With r²SCAN, we obtain for an In atom (bonded to 6 O; 3.82 Å from the defect) at an O vacancy holding two H (charge 0; as two H on metals; the missing O was bonded to 1 In, 1 Ga and 1 Zn; nearest metals Zn at 2.1 Å, In at 2.1 Å, Zn at 2.7 Å, Ga at 3.0 Å and Ga at 3.1 Å) in InGaZnO$_4$ (amorphous, quench rate = 3 K/ps) (remark: such values missed their lab check, which had only other elements; a learned potential made the glass; the sign means little, as η is near 1) a quadrupole coupling constant C_Q of ¹¹⁵In of 181 MHz and an electric field gradient asymmetry parameter of 0.91.
Calculations on an In atom (bonded to 5 O; to 4 O without the defect; 3.37 Å from the defect) at interstitial H (charge -1; as H on metal; nearest metals In at 1.8 Å, In at 1.9 Å, Ga at 3.1 Å, In at 3.2 Å and In at 3.4 Å) in a-In-Ga-O (cation ratio In:Ga = 3:1) with r²SCAN (remark: such values missed their lab check, which had only other elements; a learned potential made the glass; usually not the lowest form at this charge; includes a lasting rearrangement of the glass) yield a quadrupole coupling constant C_Q of ¹¹⁵In of -424 MHz and an electric field gradient asymmetry parameter of 0.57.
Calculations on an In atom (bonded to 6 O at 2.10 to 2.50 Å) in a-In-Zn-O (cation ratio In:Zn = 5:1) (defect-free, melt-quenched sample 1) with r²SCAN (remark: such values missed their lab check, which had only other elements; a learned potential made the glass) yield a quadrupole coupling constant C_Q of ¹¹⁵In of 140 MHz and an electric field gradient asymmetry parameter of 0.49.
With LAK on r2SCAN geometries, we obtain for an In atom (bonded to 6 O at 2.08 to 2.58 Å) in a-In-Ga-O (cation ratio In:Ga = 1:1) (defect-free, melt-quenched sample 2) (remark: such values missed their lab check, which had only other elements; a learned potential made the glass) a quadrupole coupling constant C_Q of ¹¹⁵In of 307 MHz.